First-principles data

With DFT (PBEsol), we obtain for Co<sub>2</sub>VSi<sub>3</sub> in R3m an elastic constant C33 of 331.8 GPa, an elastic constant C44 of 92.87 GPa, a Poisson's ratio (Hill average) of 0.311, a longitudinal speed of sound in a polycrystal of 7.524 km/s, a transverse speed of sound in a polycrystal of 3.940 km/s and an elastic Debye temperature of 561.2 K.
Calculations on CaBaAsP in P3m1 with HSE06 hybrid DFT yield a calculated band gap of 0.7 eV.